{"formula": "Sr2LaYS4", "sg": "P2/m, #10", "xc": "r2SCAN+rVV10", "Fermi-level DOS projected onto Sr 4d orbitals (per eV per Sr atom)": 0.34, "Fermi-level DOS projected onto La 5d orbitals (per eV per La atom)": 0.93, "Fermi-level DOS projected onto La 4f orbitals (per eV per La atom)": 0.15, "Fermi-level DOS projected onto Y 4d orbitals (per eV per Y atom)": 0.90, "Fermi-level DOS projected onto S 3p orbitals (per eV per S atom)": 0.060}
{"formula": "HgSn4Se8", "sg": "R-3m, #166", "xc": "r2SCAN+rVV10", "Fermi-level DOS projected onto Hg 5d orbitals (per eV per Hg atom)": 0.014, "Fermi-level DOS projected onto Sn 5s orbitals (per eV per Sn atom)": 0.23, "Fermi-level DOS projected onto Sn 5p orbitals (per eV per Sn atom)": 0.039, "Fermi-level DOS projected onto Se 4p orbitals (per eV per Se atom)": 0.21}
{"formula": "Sc5AuGa2", "sg": "I4/mcm, #140", "xc": "r2SCAN", "Fermi-level DOS projected onto Sc 3d orbitals (per eV per Sc atom)": 0.99, "Fermi-level DOS projected onto Au 5d orbitals (per eV per Au atom)": 0.042, "Fermi-level DOS projected onto Ga 4s orbitals (per eV per Ga atom)": 0.013, "Fermi-level DOS projected onto Ga 4p orbitals (per eV per Ga atom)": 0.18}
{"formula": "Ti5Sn2C3", "sg": "R-3m, #166", "xc": "r2SCAN", "Fermi-level DOS projected onto Ti 3d orbitals (per eV per Ti atom)": 0.55, "Fermi-level DOS projected onto Sn 5s orbitals (per eV per Sn atom)": 0.017, "Fermi-level DOS projected onto Sn 5p orbitals (per eV per Sn atom)": 0.16, "Fermi-level DOS projected onto C 2p orbitals (per eV per C atom)": 0.039}
{"formula": "NiRuZnGa", "sg": "Pmmm, #47", "xc": "r2SCAN", "Fermi-level DOS projected onto Ni 3d orbitals (per eV per Ni atom)": 0.36, "Fermi-level DOS projected onto Ru 4d orbitals (per eV per Ru atom)": 0.78, "Fermi-level DOS projected onto Zn 3d orbitals (per eV per Zn atom)": 0.030, "Fermi-level DOS projected onto Ga 4s orbitals (per eV per Ga atom)": 0.017, "Fermi-level DOS projected onto Ga 4p orbitals (per eV per Ga atom)": 0.13}
{"formula": "Mn3TeS8", "sg": "R-3m, #166", "xc": "r2SCAN+rVV10", "Fermi-level DOS projected onto Mn 3d orbitals (per eV per Mn atom)": 0.25, "Fermi-level DOS projected onto Te 5s orbitals (per eV per Te atom)": 0.13, "Fermi-level DOS projected onto Te 5p orbitals (per eV per Te atom)": 0.025, "Fermi-level DOS projected onto S 3p orbitals (per eV per S atom)": 0.21}
{"formula": "Cu6TiGeS8", "sg": "F-43m, #216", "xc": "r2SCAN", "Fermi-level DOS projected onto Cu 3d orbitals (per eV per Cu atom)": 1.05, "Fermi-level DOS projected onto Ti 3d orbitals (per eV per Ti atom)": 0.62, "Fermi-level DOS projected onto Ge 4s orbitals (per eV per Ge atom)": 0.007, "Fermi-level DOS projected onto Ge 4p orbitals (per eV per Ge atom)": 0.027, "Fermi-level DOS projected onto S 3p orbitals (per eV per S atom)": 0.89}
{"formula": "Ba3In4Sn4", "sg": "Immm, #71", "xc": "r2SCAN", "Fermi-level DOS projected onto Ba 5d orbitals (per eV per Ba atom)": 0.26, "Fermi-level DOS projected onto In 5s orbitals (per eV per In atom)": 0.14, "Fermi-level DOS projected onto In 5p orbitals (per eV per In atom)": 0.23, "Fermi-level DOS projected onto Sn 5s orbitals (per eV per Sn atom)": 0.064, "Fermi-level DOS projected onto Sn 5p orbitals (per eV per Sn atom)": 0.27}
{"formula": "LaNi3Zn2", "sg": "P6/mmm", "xc": "r2SCAN", "Fermi-level DOS projected onto La 5d orbitals (per eV per La atom)": 0.56, "Fermi-level DOS projected onto La 4f orbitals (per eV per La atom)": 0.10, "Fermi-level DOS projected onto Ni 3d orbitals (per eV per Ni atom)": 0.39, "Fermi-level DOS projected onto Zn 3d orbitals (per eV per Zn atom)": 0.013}
{"formula": "Ni15PdZn4", "sg": "P4/mmm, #123", "xc": "r2SCAN", "Fermi-level DOS projected onto Ni 3d orbitals (per eV per Ni atom)": 0.85, "Fermi-level DOS projected onto Pd 4d orbitals (per eV per Pd atom)": 1.00, "Fermi-level DOS projected onto Zn 3d orbitals (per eV per Zn atom)": 0.022}
{"formula": "CrRh12Ir3", "sg": "P4/mmm, #123", "xc": "r2SCAN", "Fermi-level DOS projected onto Cr 3d orbitals (per eV per Cr atom)": 0.88, "Fermi-level DOS projected onto Rh 4d orbitals (per eV per Rh atom)": 0.99, "Fermi-level DOS projected onto Ir 5d orbitals (per eV per Ir atom)": 1.07}
{"formula": "SrMnAs2", "sg": "P4/nmm, #129", "xc": "r2SCAN", "Fermi-level DOS projected onto Sr 4d orbitals (per eV per Sr atom)": 0.21, "Fermi-level DOS projected onto Mn 3d orbitals (per eV per Mn atom)": 0.016, "Fermi-level DOS projected onto As 4s orbitals (per eV per As atom)": 0.008, "Fermi-level DOS projected onto As 4p orbitals (per eV per As atom)": 0.21}